{"compound": "FeCo8", "space_group": "I4/mmm", "system": "+1% uniaxial strain along [100]", "method": "EAM (force field)", "total energy per atom referenced to zero strain [meV per atom]": 0.390, "tension-positive uniaxial stress [GPa]": 1.343}